| Formula | Space group | Case | Theory | Remark | Result |
|---|---|---|---|---|---|
| triclinic ordered Mg0.875Cd0.125VO2 | P-1, No. 2 | - | hybrid DFT (HSE06) | - | maximum atomic magnetic moment μ_max 2.20 Bohr magnetons; saturation magnetisation μ_0M_s 0.00 T; lowest energy among non-FM spin configurations, referenced to FM -236 meV per magnetic atom |
| tetragonal ZnIn2GeN4 | I-42m, No. 121 | point defect H_i | DFT (r2SCAN) | - | effective volume of one added hydrogen atom 10.5 Å³; M_tot(host cell + one H atom) − M_tot(host cell) 0.00 Bohr magnetons |
| rhombohedral Hf5Sn2N3 | R-3m, No. 166 | - | DFT (r2SCAN) | - | cell volume per atom 15.5 Å3/atom |
| ScAlGe | Cmcm | - | DFT (r2SCAN) | - | mean linear thermal expansion coefficient at 300 K within the full quasi-harmonic approximation (r2SCAN) 13.1 ppm/K; r²SCAN fraction of the positive part of CTE(300 K) compensated by modes with γ_i < 0 0.00 %; min. directional CLTE (r2SCAN, 300 K) 12.2 ppm/K; maximum directional CTE α_max (r2SCAN, 300 K) 12.6 ppm/K |
| MgZnSi2P4 | I-4 | - | the study of doping limits (r²SCAN, against HSE06's band edges) | - | n-type Fermi-level limit below E_C -0.16 eV; p-type pinning level E_pin − E_VBM 0.51 eV; lower of the two doping limits, each measured into the gap from its band edge -0.16 eV |
| orthorhombic IrGe | Pnma, No. 62 | point defect Se_i | DFT (r2SCAN) | in a cell of 16 atoms | binding energy for single-Se insertion -2.43 eV; effective volume of one added selenium atom 25.0 Å³ |
| orthorhombic HfIr2 | Cmmm, No. 65 | - | DFT (r2SCAN) | - | elastic shear modulus 130 GPa; Young's modulus E 335 GPa |
| hexagonal Nd3MnBi5 | P63/mcm, No. 193 | - | r²SCAN+rVV10 | - | density 9.86 g/cm3; E_compound − E_competing phases 76 meV atom⁻¹; D(E_F) 0.37 per eV per atom |